Relaxed structures from a DFT study of Na on Hf's site in HfO2 (P21/c)

They can include metastable forms, forms that only their symmetry keeps from distorting, and reference structures, such as a clean host or a free molecule. Many lattices were held, and may come from another functional. Learned potentials proposed many of the starting structures, and made any amorphous part.

A supercell with the defect (31 Hf, 1 Na and 64 O atoms, charge -3), relaxed in r2SCAN:
96
Lattice="1.7293 0 -10.4475 9.3624 0 5.2101 -5.1136 -10.3633 0.0068" pbc="T T T"
O -1.327 -8.639 -9.627
Hf 0.402 -2.374 -9.361
Hf -2.496 -10.142 -8.91
O -0.829 -6.083 -8.63
O 4.318 -0.889 -8.647
O 0.946 -9.111 -8.04
O 1.047 -3.809 -7.948
O 1.474 -6.415 -7.841
O 1.546 -1.327 -7.724
O -1.763 -9.507 -7.009
O 3.364 -4.306 -7.031
Hf -0.001 -5.425 -6.755
Hf 5.091 -5.419 -6.744
Hf 5.138 -0.149 -6.745
Na 2.162 -7.938 -6.313
Hf 2.211 -2.787 -6.326
Hf 7.299 -2.817 -6.323
O -1.227 -6.922 -6.053
O 4.048 -6.88 -6.017
O 3.934 -1.705 -6.035
O 0.637 -3.868 -5.361
O 5.735 -9.121 -5.334
O 5.72 -3.923 -5.339
O 0.467 -9.196 -5.217
O 6.328 -6.42 -5.12
O 0.99 -6.322 -5.073
O 6.272 -1.283 -5.126
O 1.121 -1.224 -5.124
O -2.228 -8.603 -4.395
O 8.043 -3.47 -4.42
O 2.929 -3.422 -4.409
O 2.925 -8.629 -4.216
Hf -0.422 -7.572 -4.177
Hf 4.574 -7.557 -4.195
Hf -0.435 -2.372 -4.151
Hf 4.666 -2.353 -4.153
Hf -3.355 -10.132 -3.684
Hf 1.743 -10.109 -3.72
Hf 1.738 -4.952 -3.721
Hf 6.862 -4.98 -3.7
O -1.638 -6.055 -3.419
O 3.476 -5.988 -3.438
O 8.597 -0.872 -3.445
O 3.49 -0.842 -3.426
O 0.178 -9.013 -2.679
O 5.306 -9.04 -2.714
O 0.174 -3.851 -2.728
O 5.291 -3.835 -2.726
O 0.692 -6.521 -2.504
O 5.76 -6.516 -2.509
O 0.702 -1.352 -2.516
O 5.784 -1.341 -2.505
O -2.619 -9.507 -1.779
O 2.481 -4.318 -1.786
O 7.604 -4.324 -1.798
O 2.454 -9.57 -1.732
Hf -0.887 -5.429 -1.534
Hf 4.213 -5.393 -1.539
Hf 4.238 -0.207 -1.516
Hf 9.329 -0.209 -1.546
Hf 1.32 -7.999 -1.089
Hf 6.422 -7.992 -1.105
Hf 1.314 -2.805 -1.075
Hf 6.439 -2.809 -1.095
O -2.048 -6.928 -0.806
O 3.065 -6.929 -0.837
O 8.183 -1.758 -0.846
O 3.048 -1.727 -0.822
O -0.238 -9.097 -0.117
O 4.841 -9.1 -0.113
O -0.246 -3.953 -0.11
O 4.87 -3.926 -0.124
O 0.27 -6.45 0.076
O 5.352 -6.428 0.099
O 0.245 -1.269 0.121
O 5.356 -1.253 0.109
O 2.057 -8.601 0.831
O 7.185 -3.452 0.807
O 2.06 -3.442 0.81
Hf -1.301 -7.564 1.122
Hf 3.787 -7.549 1.087
Hf 3.783 -2.36 1.089
Hf 0.867 -4.991 1.533
Hf 6.013 -4.97 1.517
Hf 0.896 -10.114 1.588
O 7.767 -0.865 1.729
O 2.638 -6.011 1.767
O 4.439 -9.024 2.499
O 4.463 -3.834 2.479
O 4.938 -6.523 2.703
O 4.926 -1.357 2.715
O 1.63 -9.647 3.415
O 6.741 -4.35 3.422
Hf 8.432 -0.207 3.665
Hf 5.564 -7.982 4.155
O 7.334 -1.804 4.371

A supercell with the defect (31 Hf, 1 Na and 64 O atoms, charge -3), relaxed in HSE06:
96
Lattice="1.7293 0 -10.4475 9.3624 0 5.2101 -5.1136 -10.3633 0.0068" pbc="T T T"
O -1.317 -8.657 -9.645
Hf 0.398 -2.372 -9.36
Hf -2.491 -10.142 -8.909
O -0.845 -6.105 -8.608
O 4.308 -0.904 -8.628
O 0.951 -9.117 -8.052
O 1.059 -3.806 -7.957
O 1.461 -6.404 -7.844
O 1.538 -1.323 -7.716
O 3.376 -4.286 -7.051
O -1.752 -9.49 -7.025
Hf -0.009 -5.425 -6.755
Hf 5.089 -5.415 -6.744
Hf 5.134 -0.146 -6.743
Na 2.171 -7.932 -6.316
Hf 2.217 -2.786 -6.327
Hf 7.303 -2.816 -6.322
O -1.239 -6.907 -6.036
O 4.04 -6.843 -5.987
O 3.925 -1.689 -6.016
O 0.649 -3.863 -5.371
O 5.744 -9.12 -5.343
O 5.732 -3.921 -5.347
O 0.472 -9.196 -5.216
O 6.325 -6.425 -5.112
O 0.97 -6.314 -5.064
O 6.265 -1.286 -5.116
O 1.11 -1.224 -5.117
O -2.223 -8.619 -4.411
O 8.056 -3.49 -4.438
O 2.941 -3.441 -4.428
O 2.949 -8.659 -4.236
Hf -0.428 -7.573 -4.177
Hf 4.571 -7.556 -4.193
Hf -0.438 -2.374 -4.154
Hf 4.663 -2.352 -4.153
Hf -3.351 -10.132 -3.683
Hf 1.749 -10.107 -3.718
Hf 1.741 -4.951 -3.721
Hf 6.867 -4.982 -3.701
O -1.651 -6.072 -3.4
O 3.458 -6.012 -3.415
O 3.48 -0.858 -3.411
O 8.586 -0.893 -3.425
O 0.189 -9.015 -2.682
O 5.318 -9.043 -2.718
O 0.184 -3.854 -2.737
O 5.301 -3.839 -2.736
O 0.681 -6.52 -2.497
O 5.748 -6.513 -2.5
O 0.693 -1.352 -2.51
O 5.771 -1.342 -2.496
O -2.609 -9.492 -1.797
O 2.492 -4.298 -1.804
O 7.615 -4.308 -1.817
O 2.465 -9.553 -1.748
Hf -0.891 -5.43 -1.535
Hf 4.207 -5.394 -1.538
Hf 4.233 -0.207 -1.516
Hf 9.325 -0.21 -1.546
Hf 1.321 -7.999 -1.087
Hf 6.424 -7.993 -1.104
Hf 1.319 -2.806 -1.074
Hf 6.442 -2.811 -1.096
O -2.058 -6.911 -0.787
O 3.052 -6.911 -0.817
O 3.036 -1.708 -0.803
O 8.172 -1.744 -0.83
O -0.229 -9.096 -0.125
O 4.849 -9.098 -0.121
O -0.235 -3.952 -0.119
O 4.881 -3.925 -0.133
O 0.26 -6.453 0.082
O 5.34 -6.429 0.108
O 0.236 -1.272 0.131
O 5.345 -1.257 0.115
O 2.066 -8.616 0.816
O 2.073 -3.458 0.791
O 7.197 -3.473 0.786
Hf -1.307 -7.564 1.121
Hf 3.781 -7.548 1.087
Hf 3.778 -2.357 1.09
Hf 0.869 -4.99 1.532
Hf 6.018 -4.969 1.516
Hf 0.9 -10.116 1.588
O 7.756 -0.891 1.745
O 2.625 -6.029 1.786
O 4.448 -9.026 2.491
O 4.476 -3.832 2.47
O 4.926 -6.521 2.71
O 4.916 -1.353 2.726
O 1.65 -9.634 3.389
O 6.753 -4.332 3.404
Hf 8.43 -0.211 3.661
Hf 5.568 -7.982 4.156
O 7.323 -1.785 4.389

A supercell with the defect (31 Hf, 1 Na and 64 O atoms, charge -3), relaxed in PBEsol:
96
Lattice="1.7293 0 -10.4475 9.3624 0 5.2101 -5.1136 -10.3633 0.0068" pbc="T T T"
O -1.327 -8.638 -9.628
Hf 0.404 -2.368 -9.36
Hf -2.497 -10.139 -8.91
O -0.835 -6.085 -8.627
O 4.315 -0.889 -8.645
O 0.941 -9.113 -8.044
O 1.048 -3.808 -7.946
O 1.47 -6.413 -7.845
O 1.546 -1.329 -7.727
O -1.76 -9.508 -7.009
O 3.367 -4.308 -7.032
Hf -0.003 -5.426 -6.756
Hf 5.097 -5.421 -6.744
Hf 5.141 -0.154 -6.744
Na 2.167 -7.936 -6.311
Hf 2.211 -2.792 -6.327
Hf 7.297 -2.82 -6.324
O -1.229 -6.92 -6.051
O 4.057 -6.881 -6.012
O 3.933 -1.705 -6.034
O 0.638 -3.868 -5.36
O 5.735 -9.123 -5.332
O 5.721 -3.922 -5.337
O 0.465 -9.196 -5.213
O 6.334 -6.418 -5.121
O 0.985 -6.318 -5.072
O 6.273 -1.281 -5.128
O 1.121 -1.223 -5.127
O -2.228 -8.602 -4.396
O 8.046 -3.47 -4.422
O 2.931 -3.422 -4.411
O 2.936 -8.633 -4.209
Hf -0.421 -7.567 -4.173
Hf 4.584 -7.551 -4.187
Hf -0.432 -2.369 -4.152
Hf 4.668 -2.347 -4.154
Hf -3.358 -10.128 -3.685
Hf 1.741 -10.104 -3.717
Hf 6.86 -4.973 -3.701
Hf 1.736 -4.946 -3.72
O -1.642 -6.056 -3.416
O 3.474 -5.988 -3.437
O 8.593 -0.874 -3.441
O 3.488 -0.841 -3.426
O 0.178 -9.013 -2.676
O 5.308 -9.04 -2.711
O 0.173 -3.85 -2.725
O 5.29 -3.833 -2.724
O 0.691 -6.522 -2.506
O 5.759 -6.518 -2.512
O 0.702 -1.353 -2.519
O 5.783 -1.341 -2.507
O -2.618 -9.507 -1.781
O 2.482 -4.318 -1.787
O 7.605 -4.323 -1.8
O 2.455 -9.571 -1.732
Hf -0.886 -5.434 -1.533
Hf 4.215 -5.398 -1.538
Hf 4.238 -0.211 -1.516
Hf 9.331 -0.215 -1.546
Hf 1.318 -8.003 -1.088
Hf 6.421 -7.997 -1.104
Hf 1.311 -2.81 -1.076
Hf 6.435 -2.813 -1.095
O -2.051 -6.93 -0.805
O 3.062 -6.928 -0.835
O 8.18 -1.759 -0.845
O 3.045 -1.727 -0.821
O -0.238 -9.098 -0.116
O 4.842 -9.101 -0.111
O -0.246 -3.955 -0.108
O 4.87 -3.927 -0.122
O 0.269 -6.45 0.075
O 5.352 -6.426 0.096
O 0.244 -1.268 0.119
O 5.355 -1.253 0.106
O 2.058 -8.6 0.831
O 7.188 -3.453 0.804
O 2.061 -3.442 0.809
Hf -1.302 -7.56 1.119
Hf 3.789 -7.544 1.087
Hf 3.784 -2.356 1.089
Hf 0.864 -4.987 1.531
Hf 6.011 -4.964 1.516
Hf 0.894 -10.113 1.584
O 7.765 -0.867 1.728
O 2.635 -6.012 1.77
O 4.438 -9.023 2.501
O 4.464 -3.832 2.48
O 4.938 -6.523 2.7
O 4.926 -1.358 2.713
O 1.631 -9.651 3.41
O 6.743 -4.349 3.421
Hf 8.433 -0.213 3.663
Hf 5.559 -7.987 4.154
O 7.332 -1.804 4.373

A supercell with the defect (31 Hf, 1 Na and 64 O atoms, charge -3), relaxed in RPBE:
96
Lattice="1.7293 0 -10.4475 9.3624 0 5.2101 -5.1136 -10.3633 0.0068" pbc="T T T"
O -1.35 -8.602 -9.592
Hf 0.406 -2.374 -9.365
Hf -2.499 -10.142 -8.91
O -0.802 -6.04 -8.669
O 4.339 -0.855 -8.684
O 0.937 -9.099 -8.025
O 1.031 -3.809 -7.938
O 1.493 -6.431 -7.84
O 1.559 -1.335 -7.737
O -1.786 -9.545 -6.974
O 3.337 -4.354 -6.987
Hf 0.006 -5.425 -6.757
Hf 5.093 -5.427 -6.741
Hf 5.142 -0.151 -6.747
Na 2.156 -7.939 -6.31
Hf 2.208 -2.789 -6.324
Hf 7.295 -2.818 -6.323
O -1.201 -6.956 -6.09
O 4.085 -6.95 -6.068
O 3.957 -1.743 -6.073
O 5.718 -9.128 -5.32
O 0.621 -3.875 -5.349
O 5.703 -3.927 -5.326
O 0.46 -9.197 -5.215
O 6.342 -6.41 -5.129
O 1.015 -6.328 -5.087
O 6.286 -1.274 -5.138
O 1.137 -1.219 -5.137
O -2.246 -8.567 -4.36
O 2.902 -3.381 -4.372
O 8.018 -3.428 -4.382
O 2.879 -8.564 -4.155
Hf -0.413 -7.569 -4.178
Hf 4.575 -7.558 -4.195
Hf -0.432 -2.369 -4.15
Hf 4.668 -2.352 -4.155
Hf -3.358 -10.131 -3.683
Hf 1.739 -10.107 -3.718
Hf 1.734 -4.953 -3.721
Hf 6.856 -4.976 -3.695
O -1.614 -6.016 -3.456
O 3.512 -5.936 -3.487
O 3.511 -0.807 -3.459
O 8.622 -0.826 -3.488
O 0.16 -9.009 -2.671
O 5.289 -9.034 -2.707
O 0.158 -3.845 -2.716
O 5.275 -3.825 -2.712
O 0.708 -6.525 -2.516
O 5.774 -6.523 -2.522
O 0.716 -1.356 -2.527
O 5.801 -1.342 -2.517
O 7.579 -4.362 -1.758
O 2.427 -9.615 -1.691
O -2.643 -9.544 -1.743
O 2.455 -4.361 -1.749
Hf -0.885 -5.429 -1.535
Hf 4.217 -5.392 -1.542
Hf 4.24 -0.207 -1.516
Hf 9.332 -0.208 -1.549
Hf 1.321 -8.001 -1.091
Hf 6.421 -7.992 -1.103
Hf 1.309 -2.807 -1.075
Hf 6.436 -2.806 -1.092
O 3.091 -6.968 -0.877
O 3.072 -1.768 -0.859
O 8.209 -1.796 -0.885
O -2.028 -6.965 -0.844
O -0.25 -9.101 -0.106
O 4.829 -9.105 -0.103
O -0.263 -3.959 -0.098
O 4.855 -3.93 -0.112
O 0.285 -6.445 0.066
O 5.368 -6.422 0.087
O 0.257 -1.263 0.107
O 5.371 -1.246 0.101
O 2.034 -3.408 0.848
O 7.16 -3.408 0.847
O 2.034 -8.562 0.868
Hf -1.297 -7.563 1.119
Hf 3.792 -7.549 1.086
Hf 3.786 -2.363 1.088
Hf 0.865 -4.995 1.534
Hf 6.009 -4.968 1.518
Hf 0.892 -10.112 1.591
O 2.664 -5.975 1.731
O 7.793 -0.815 1.69
O 4.423 -9.019 2.511
O 4.445 -3.834 2.492
O 4.956 -6.528 2.691
O 4.939 -1.363 2.702
O 1.595 -9.685 3.461
O 6.716 -4.388 3.459
Hf 8.43 -0.206 3.665
Hf 5.557 -7.982 4.156
O 7.36 -1.847 4.33
